First-principles data

| Compound | Space group | Method | Magnetic moment [μB per atom] |
|---|---|---|---|
| Li7Sr4CuSi4O16 | P-4 | r²SCAN | 0.00 |
| BaCd3S4 | P2/c | r²SCAN | 0.00 |